DFT results

Calculations on Sn substituting for Ir in NaMgIrH6 (space group F-43m) (1 in 4) with MACE-MPA-0 (machine-learned potential) yield a substitution energy of 5.91 eV. With BEEF-vdW, we obtain for nickel replacing manganese (NiMn) (site 1 of 2) in Mn₂Ti₃ (space group P4/mmm) (1 of 16 replaced) (remark: doubtful: it includes the strain energy of another functional's geometry) a substitution energy of -0.64 eV. With HSE06, we obtain for Ti substituting for W in Bi2WO6 (space group Aea2) (1 in 4) (remark: doubtful: two programs disagree under PBEsol) a substitution energy of 1.08 eV. Calculations on germanium replacing gallium (GeGa) (site 2 of 4) in Ga₄In₄SeTe₇ (space group Pm) (1 of 8 replaced) with r2SCAN+D3(BJ) yield a substitution energy of 1.41 eV. With HSE06, we obtain for tantalum replacing indium (TaIn) in indium(II) telluride (space group Fm3̄m) (1 of 16 replaced) a substitution energy of 0.82 eV. Calculations on Br substituting for Se (3-fold site) in a sheet of As2Se3 (1 in 27) with mBEEF (remark: doubtful: it includes the strain energy of another functional's geometry) yield a substitution energy of -0.22 eV. Calculations on nitrogen replacing carbon (NC) (6-fold site) in trichromium dicarbide (space group Cmcm) (1 of 12 replaced) with MACE-MPA-0 (machine-learned potential) yield a substitution energy of -0.98 eV. With r2SCAN, we obtain for zirconium replacing lanthanum (ZrLa) (site 3 of 3) in La₅BaSb₆ (space group C2/m) (1 of 15 replaced) a substitution energy of 1.26 eV. With PBEsol, we obtain for cadmium replacing zirconium (CdZr) in Co₇Zr₄Ge₆ (space group Im3̄m) (1 of 8 replaced) a substitution energy of 2.81 eV. Calculations on a substitutional tellurium impurity (TeSn) in α-elemental tin (1 of 32 replaced) with BEEF-vdW yield a substitution energy of 0.58 eV. With r2SCAN, we obtain for Ag substituting for Pd in BaPd2Cu3 (space group P6/mmm) (1 in 12) a substitution energy of 0.59 eV. Calculations on scandium replacing tantalum (ScTa) in TaLaBa₂O₆ (space group C2/m) (1 of 4 replaced) with PET-OMat-S (machine-learned potential) yield a substitution energy of 3.94 eV. Calculations on gallium replacing cadmium (GaCd) in cadmium germanium nitride (space group I4̄2d) (1 of 10 replaced) with r2SCAN (remark: doubtful) yield a substitution energy of 0.04 eV. With r2SCAN, we obtain for Zr substituting for Y (16-fold site) in Y3Cu7Zn2 (space group C2/m) (1 in 9) a substitution energy of 0.39 eV. With r2SCAN, we obtain for titanium replacing chromium (TiCr) in AlFe₂Cr (space group P4/mmm) (1 of 8 replaced) (remark: doubtful: the cells may be in different spin or electronic states, so their differences needn't come from the stated change) a substitution energy of -2.06 eV. With PBEsol, we obtain for calcium replacing lanthanum (CaLa) (11-fold site) in Cu₂Ni₅La₅ (space group C2/m) (1 of 15 replaced) a substitution energy of 0.51 eV. With AM05, we obtain for V substituting for Nb (next to 2 Cu and 12 Nb) in Nb3Cu2 (space group I4/mmm) (1 in 15) (remark: doubtful: it includes the strain energy of another functional's geometry) a substitution energy of 0.00 eV. With r2SCAN+rVV10, we obtain for platinum replacing copper (PtCu) (site 3 of 5) in InCu₁₀La (space group Pmmm) (1 of 20 replaced) a substitution energy of -1.00 eV. With LDA, we obtain for lead replacing indium (PbIn) in ordered In₀.₅Al₀.₅Sb (space group R3m) (biaxial ε_∥ = -1% in (0001) ({111} in cubic indices), 1/7 substitution) (remark: doubtful) a substitution energy of 0.76 eV. Calculations on gold replacing copper (AuCu) (site 1 of 2) in In₆Cu₆La (space group C2/m) (1 of 12 replaced) with HSE06 (remark: doubtful: it includes the strain energy of another functional's geometry) yield a substitution energy of -0.54 eV. With PET-OMat-S+D3(BJ) (machine-learned potential), we obtain for Cd substituting for Zn (next to 2 Br and 2 Cl) in Zn2Cl3Br (space group Pmm2) (1 in 8) a substitution energy of 0.27 eV. Calculations on Al substituting for Ga in TiPt2Ga (space group Pmmn) (1 in 8) with r2SCAN yield a substitution energy of -0.65 eV. With PBEsol, we obtain for fluorine replacing oxygen (FO) (4-fold site) in Zr₃SiO₈ (space group I4̄2m) (1 of 32 replaced) a substitution energy of 1.78 eV. Calculations on manganese replacing scandium (MnSc) (site 2 of 2) in HfPbSc₂O₆ (space group R3) (1 of 8 replaced) with PBEsol yield a substitution energy of 5.51 eV.